DFT results

formula & space group & case & functional & result \\
\hline
Ti2Ni2Ag & P4/mbm & Nb substituting for Ti, 1 in 12 & hybrid DFT (HSE06) & substitution energy E$_{sub}$ 0.76 eV \\
Ca2PdPtO6 & P312 & - & DFT (PBEsol) & low-frequency dielectric constant 10.5 \\
Al$_{3}$MnBa & Pm-3m & - & PBEsol+SOC & N(E) within ~0.4 eV of E$_{F}$ 0.432 states/eV per atom \\
ZnGd$_{2}$O$_{4}$ & C2/m & neutral O-site vacancy ($\mathrm{V_{O}}$) (site 3 of 4), 28-atom supercell & DFT (PBEsol) & maximum host-atom displacement 0.557 Å \\